Within r2SCAN+rVV10, the (010) surface of InAlP2 (Pmc21) is found to have a surface energy of 0.85 J/m2.

Within DFT-r2SCAN, Pd3B2 (No. 167) is found to have an energy of formation of -0.15 eV/atom.

Within r2SCAN+rVV10, Na3Nb2O4 (No. 164) is found to have a density of 4.72 g/cm³, a cohesive energy of 5.32 eV/atom and a states at Fermi level of 0.038 per eV per atom.

LaMgSiPS6 (No. 146) was studied in DFT-r2SCAN, where its energy of formation equals -1.20 eV/atom.

K4Ba10CuNb15O50(001) (No. 10) was studied in DFT-r2SCAN, where its adsorption energy of H2O on a metal or metalloid ion equals -0.86 eV, its adsorption energy of NH3 on a metal or metalloid ion equals -0.75 eV and its adsorption energy of H2O on a metal or metalloid ion less that of NH3 equals -0.11 eV.

Zr4C3O (Pm-3m) was studied in DFT-r2SCAN, where its net moment equals 0.00 μB/atom.

Within DFT-r2SCAN, BaSrSiO4 (No. 62) is found to have a net moment of 0.00 μB/atom.

Within DFT-r2SCAN, wolframite-type gallium tantalate(110) (No. 13) (on: cation) is found to have an adsorption energy of NH3 on a metal or metalloid ion of -2.47 eV.

boron monoselenide (No. 190) was studied in r2SCAN+rVV10, where its barrier to sliding equals 0.06 meV/Å² and its barrier to sliding, at the harder gap if there are two equals 0.06 meV/Å².

Co3AlSi4 (No. 166) was studied in r2SCAN, from the Fermi surface, where its mean plasma frequency equals 4.44 eV.

CuGeO3 (I41/amd) was studied in r2SCAN+U+rVV10, where its net moment equals 0.00 μB/atom.

Within DFT-PBEsol, ScCo3B2 (No. 191) is found to have a bulk modulus of 243 GPa.

Within DFT-r2SCAN, Ti2Ni5Pd (P3m1) is found to have a shear modulus of 100 GPa and a Young's modulus of 259 GPa.

Mg2CrN3(12-1) (No. 2) was studied in DFT-r2SCAN, where its surface energy equals 0.92 J/m2.

Sc2Si3(131) (No. 63) was studied in PET-MAD, where its adsorption energy of whole N2 by a learned potential, which relaxed the structures equals -0.68 eV.

Within revTPSS, NbZnGa2 (No. 139) is found to have a volume of 15.3 Å³/atom.